DFT results

[DD-RSH-CAM] 3C-silicon carbide, magnesium dopant on a silicon site (MgSi): zero phonon line (electron capture at charge 0) = 1.36 eV, relaxation energy (electron capture at charge 0) = 0.34 eV, mean phonon energy (electron capture at charge 0) = 62 meV, lower bound on the Huang Rhys factor (electron capture at charge 0) = 5.5, classical barrier to nonradiative capture (electron capture at charge 0) = 0.77 eV, emission peak if radiative (electron capture at charge 0) = 1.02 eV
[r2SCAN with HSE06 band edges] InAl7N8 in Cm, interstitial Cl, an ordered alloy (remark: a lower state may be missing; not converged with the cell's size): zero phonon line (hole capture at charge -1) = 3.33 eV, relaxation energy (hole capture at charge -1) = 0.93 eV, mean phonon energy (hole capture at charge -1) = 64 meV, lower bound on the Huang Rhys factor (hole capture at charge -1) = 14.5, classical barrier to nonradiative capture (hole capture at charge -1) = 1.55 eV, emission width at 300 K (hole capture at charge -1) = 0.62 eV
[r2SCAN with HSE06 band edges] orthorhombic hafnia in Pca2_1, nitrogen in an interstitial position (N(i)) (remark: a lower state may be missing): zero phonon line (electron capture at charge 0) = 3.43 eV, relaxation energy (electron capture at charge 0) = 1.31 eV, emission width at 300 K (electron capture at charge 0) = 0.79 eV
[r2SCAN with HSE06 band edges + a polaron self-interaction correction] orthorhombic zirconium dioxide in Pca2_1, yttrium dopant on a zirconium site (YZr) (remark: a charge may not be stable; this method missed its lab check on levels): zero phonon line (electron capture at charge 0) = 4.77 eV, relaxation energy (electron capture at charge 0) = 1.07 eV, mean phonon energy (electron capture at charge 0) = 55 meV, lower bound on the Huang Rhys factor (electron capture at charge 0) = 19.5, classical barrier to nonradiative capture (electron capture at charge 0) = 3.19 eV, emission width at 300 K (electron capture at charge 0) = 0.64 eV